DFT results

ZrNi6Al (P4/mmm, tetragonal), biaxially strained by +1.5% in the (110) plane | DFT (LDA) | density of states within about 0.2 eV of the Fermi level 0.778 states/eV per atom